At the r²SCAN+rVV10 level, the reaction Ge-O + CH3OH → Ge-OCH3 + H-O of one molecule with one Ge-O bond in amorphous GeO2 (at one 1.76 Å bond picked as typical, with the attacked Ge bonded to 4 O, and the leaving O to 2 Ge at an angle of 116° to the bond, with the molecule beside it, before it reacts) (remark: a learned potential made the glass) shows a Bader charge on Ge at the site of attack of 2.52 e, a Bader charge on the leaving O atom of -1.22 e, an atoms-in-molecules (AIM) net charge of the molecule's oxygen of -1.22 e and a partial charge (Bader) on the transferred H of 0.65 e.

According to r²SCAN+rVV10, the reaction Ge-Ge + NH3 → Ge-NH2 + H-Ge of one molecule with one Ge-Ge bond in amorphous GeSe (at one 2.64 Å bond picked as typical, with the attacked Ge bonded to 2 Se and 1 Ge, and the leaving Ge to 2 Se and 2 Ge at angles of 109°, 111° and 131° to the bond, before the molecule comes) (remark: a learned potential made the glass) has a Bader charge on Ge at the site of attack of 0.62 e and a Bader charge on the leaving Ge atom of 0.46 e.

According to r²SCAN+rVV10, the reaction Ge-Se + H2S → Ge-SH + H-Se of one molecule with one Ge-Se bond in amorphous-phase GeSe2 (transition state for attack on a representative 2.36 Å Ge–Se bond, attacked Ge coordinated by 4 Se, leaving Se by 2 Ge at 102° to that bond) (remark: a learned potential made the glass) has a Bader charge on Ge at the site of attack of 1.05 e, a Bader charge on the leaving Se atom of -0.55 e, an atoms-in-molecules (AIM) net charge of the molecule's sulfur of -0.23 e and a partial charge (Bader) on the transferred H of 0.16 e.